DFT results

Within HSE06, the (110) tetragonal Pt3Cu surface (P4/mmm, tetragonal) (3.9 Å thick film) is found to have an electron work function of 5.6 eV.